We ran r²SCAN + spin-orbit coupling on cubic Rb$_3$AsSe$_{16}$ [Fd$\bar{3}$] and found that its valence spin splitting is 0.00 meV, its valence spin splitting coefficient α is 0.00 eV Å, its conduction spin splitting is 0.00 meV and its conduction spin splitting coefficient α is 0.00 eV Å.